Calculations on a vacant oxygen site near the boundary between the HfO2 overlayer and gallium-terminated GaAs(001) (1.1 Å into the amorphous HfO2 from interface 2, the lower cation-terminated (001) face of GaAs against HfO2, at a site bonded to 1 Ga + 2 Hf) with HISS (remark: one site in one model; a metastable level in HSE06; the same calculation in HSE06 missed its lab check) yield an E_t − E_v (+1/0), GaAs of 0.45 eV.

With DFT-r2SCAN, we obtain for O interstitial near the interface between Al2O3 and Ga-terminated GaAs(001) (6.2 Å into the amorphous Al2O3 from interface 1, the upper cation-terminated (001) face of GaAs against Al2O3, bonded to 1 Al + 1 O at charge 0, bonded to 3 Al at charge -2) (remark: one site in one model; one charge is only metastable; the defect moves or rebonds away from this site; not converged with the cell's size; its depth differs with its charge; the same calculation in HSE06 missed its lab check) an E_t − E_v (0/-2), GaAs of -0.66 eV.